Computed values

We ran r2SCAN+rVV10 on BPS3 (P213) and found that its calculated density is 1.73 g/cm³ and its cohesion energy is 4.13 eV atom⁻¹.
We ran DFT-r2SCAN on rhombohedral Ba3Y4O9 (R3) and found that its calculated density is 5.55 g/cm³, its energy above the lowest-energy combination of other phases is 11 meV/atom and its cohesion energy is 6.48 eV atom⁻¹.
We ran r2SCAN+D4 on (C2H7N)(C2N2S4) (P1) and found that its calculated density is 1.43 g/cm³.
When orthorhombic K2Zn3SiAs4 (C222) is calculated with r2SCAN+rVV10, the calculated density is 4.39 g/cm³, the energy above the lowest-energy combination of other phases is 24 meV/atom and the cohesion energy is 2.83 eV atom⁻¹.
When TaBe4C3 (R-3m) is calculated with DFT-r2SCAN, the calculated density is 6.69 g/cm³, the energy above the lowest-energy combination of other phases is 24 meV/atom, the cohesion energy is 6.11 eV atom⁻¹ and the density of states at the Fermi energy is 0.11 per eV per atom.
When Ba5Mn2O7 (P-1) is calculated with r2SCAN+U, the calculated density is 5.84 g/cm³.
When orthorhombic Fe5CoSn2 (Amm2) is calculated with DFT-PBE, the calculated density is 8.62 g/cm³, the energy above the lowest-energy combination of other phases is 80 meV/atom, the cohesion energy is 4.43 eV atom⁻¹ and the density of states at the Fermi energy is 0.81 per eV per atom.
When rhombohedral PbEuSe2 (R-3m) is calculated with r2SCAN+rVV10, the calculated density is 7.42 g/cm³, the energy above the lowest-energy combination of other phases is 23 meV/atom and the cohesion energy is 4.21 eV atom⁻¹.
When tetragonal La2CuGaO6 (I4/m) is calculated with DFT-r2SCAN, the calculated density is 7.21 g/cm³ and the cohesion energy is 5.74 eV atom⁻¹.
We ran DFT-PBE on trigonal cesium antimony bromide and found that its calculated density is 3.95 g/cm³, its energy above the lowest-energy combination of other phases is -71 meV/atom and its cohesion energy is 2.64 eV atom⁻¹.
We ran DFT-r2SCAN on tetragonal Li3MgBi2 (I-42d) and found that its calculated density is 5.30 g/cm³, its energy above the lowest-energy combination of other phases is 200 meV/atom and its density of states at the Fermi energy is 0.45 per eV per atom.
When cubic EuMgTcH6 (F-43m) is calculated with DFT-r2SCAN, the calculated density is 5.29 g/cm³, the energy above the lowest-energy combination of other phases is 50 meV/atom, the cohesion energy is 3.07 eV atom⁻¹ and the density of states at the Fermi energy is 0.58 per eV per atom.